r2SCAN gives Sc3Se in Pnma an E_f of -0.89 eV/atom.

r2SCAN+rVV10 predicts that C7H8Cl3N in P2_1/c has an E_f of -0.21 eV/atom.

r2SCAN gives AsF6K2Li in Fm-3m an E_f of -2.71 eV/atom.

r2SCAN+U gives CrLiO8W2 in C2/c an E_f of -2.31 eV/atom.

r2SCAN predicts that B4Hf2Ru5 in Pbam has an E_f of -0.62 eV/atom.

r2SCAN predicts that Hf4ScSe8 in R-3m has an E_f of -1.58 eV/atom.

r2SCAN gives Dy3O7Re in C222_1 an E_f of -3.24 eV/atom.

r2SCAN+rVV10 gives C13H12ClCuN9S in Cmc2_1 an E_f of -0.06 eV/atom.

r2SCAN+U gives KW6O14(PO4)2 in Pm an E_f of -2.30 eV/atom.

r2SCAN predicts that AlErO6Te in P-31c has an E_f of -2.61 eV/atom.

r2SCAN gives MgPd2Sc3 in P4/mmm an E_f of -0.61 eV/atom.

r2SCAN predicts that Fe2SbSe3 in Pm has an E_f of -0.20 eV/atom.

r2SCAN predicts that CuTa2Zn3 in P6_3/mmc has an E_f of -0.10 eV/atom.

r2SCAN predicts that Y2RhPd in P4/mmm has an E_f of -0.88 eV/atom.

r2SCAN+rVV10 gives AuBr2Rb in R-3m an E_f of -0.93 eV/atom.

r2SCAN predicts that SrMgAgGa2 in Imm2 has an E_f of -0.38 eV/atom.

r2SCAN predicts that CaLa3Pt3 in R-3 has an E_f of -1.07 eV/atom.

r2SCAN predicts that Rb2CeO3 in C2/m has an E_f of -2.56 eV/atom.

r2SCAN gives O7Sb3 in Imma an E_f of -1.31 eV/atom.

r2SCAN+U+rVV10 predicts that LiTl2CrCl6 in P-3m1 has an E_f of -1.48 eV/atom.

r2SCAN+rVV10 predicts that FrPbSb in C2/m has an E_f of -0.43 eV/atom.

r2SCAN+U predicts that F5Li3Mn in P-1 has an E_f of -3.05 eV/atom.

r2SCAN predicts that Pt6SbZn in P4/mmm has an E_f of -0.31 eV/atom.

r2SCAN+rVV10 predicts that IrLa6S2Se3 in C2/m has an E_f of -2.09 eV/atom.

r2SCAN predicts that Ga5Mg5Sn in P-6m2 has an E_f of -0.05 eV/atom.

r2SCAN gives Ca2N4PuU in P2/m an E_f of -1.54 eV/atom.

r2SCAN gives Cd2GaPt3 in R-3m an E_f of -0.51 eV/atom.

r2SCAN gives Ca3Co3N5 in P-1 an E_f of -0.53 eV/atom.

r2SCAN gives HfZn5Zr6 in Immm an E_f of -0.20 eV/atom.

r2SCAN+rVV10 gives BaCl6HgMg in P312 an E_f of -1.98 eV/atom.

r2SCAN+U+rVV10 gives AuTiF6 in C2/m an E_f of -2.57 eV/atom.

r2SCAN+rVV10 gives K2NpS4Tl in P2/m an E_f of -1.34 eV/atom.